Au2CuAl in I-4m2 / DFT-PBEsol / average volume per atom 14.9 Å3/atom